Compound	Space group	System	Method	Remark	VBM depth below vacuum [eV]
caesium dichloroiodide(11-20) slab	R-3m	15.0 Å thick film	PBE+D3	-	5.6
Ga2SeS	P3m1	free-standing 2D crystal, thickness 1 layer	DFT-LDA	doubtful	6.2